{"compound": "Li₂CaNbF₈", "space_group": "I-4", "method": "r2SCAN", "convex hull distance ΔE_hull [meV per atom]": 0.0, "cohesive energy [eV per atom]": 5.08, "density [g cm⁻³]": 3.69}
{"compound": "Hf5Zr2N2", "space_group": "C2/m", "method": "r2SCAN", "cell volume per atom [Å^3/atom]": 18}
{"compound": "CaEr₂S₄ (calcium erbium sulfide)", "space_group": "Pnma", "method": "r2SCAN", "Er 5d PDOS per atom integrated over occupied states": 1.8, "S 3p PDOS per atom integrated over occupied states": 4.9, "normalized first moment of the occupied S 3p projected density of states about the VBM [eV]": -1.96}
{"compound": "CsAl₃(Se₂O₅)₃(SeO₃)₂", "space_group": "P-62c", "method": "r2SCAN", "m_h* (ab plane) [mₑ]": 8.2, "c-axis hole effective mass [mₑ]": 4.3}
{"compound": "Y₂Sc₄C₃Bi₃", "space_group": "C2/c", "method": "r2SCAN", "minimum Sc–C interatomic distance [Å]": 2.30, "minimum Y–C interatomic distance [Å]": 2.47, "minimum Sc–Bi interatomic distance [Å]": 3.20}
{"compound": "SrPdTe", "space_group": "I4₁md", "method": "r²SCAN with spin–orbit coupling", "valence-band spin splitting [meV]": 46, "magnitude of the conduction-band spin splitting [meV]": 21, "CB spin-splitting coefficient α [eV Å]": 0.39}
{"compound": "LaPaTe₄", "space_group": "P2₁/m", "method": "r²SCAN+rVV10", "largest local spin moment inside an integration sphere [μ_B]": 1.03}
{"compound": "Mg₅Au₆Ge", "space_group": "Cmmm", "method": "r2SCAN", "minimum Mg–Au interatomic distance [Å]": 2.80, "minimum Au–Ge interatomic distance [Å]": 2.86}
{"compound": "Sr₃Sb₂O", "space_group": "Cmcm", "method": "r²SCAN+rVV10", "mean Bader atomic volume of strontium [Å3]": 20.1, "mean Bader atomic volume of antimony [Å3]": 48.3, "mean Bader atomic volume of oxygen [Å3]": 18.5}
{"compound": "V₃O₅F", "space_group": "P2/m", "method": "r²SCAN+U", "convex hull distance ΔE_hull [meV per atom]": 0.0, "density [g cm⁻³]": 4.54}
{"compound": "TiNb₇", "space_group": "I4/mmm", "method": "r2SCAN", "closest Nb–Nb contact distance [Å]": 2.83, "minimum Ti–Nb interatomic distance [Å]": 2.86}
{"compound": "C₁₅H₁₄N₂O₆", "space_group": "P-1", "method": "r²SCAN+rVV10", "convex hull distance ΔE_hull [meV per atom]": 288, "cohesive energy [eV per atom]": 5.01, "density [g cm⁻³]": 1.64}